First-principles data

formula  space group  case  functional  ΔHf [eV per atom]
In6MoO12  R-3  -  HSE06  -1.65
Sn20Te9S30Cl20  P1  no spin  r²SCAN+rVV10  -0.64
Zr4Mo3Re3Tc2  R-3m  -  r²SCAN  -0.28
Cu2InAlSeS3  P1  -  r²SCAN+rVV10  -0.76
Sb2O3F3  R32  -  r²SCAN  -1.78
Cs2RbBa2W2O8(AsO4)  P-1  -  r²SCAN0  -2.44
NaGa3SnP4  P3m1  -  HSE06  -0.44
PbHfO3  R3c  -  r²SCAN  -2.76
TlCaTiNbO6  R3  -  r²SCAN  -2.79
K2NaAlBi2  Ibam  -  r²SCAN+rVV10  -0.49
GaSiSe  R-3m  -  r²SCAN+rVV10  -0.44
Si3Te5Se  P21/c  -  r²SCAN  -0.17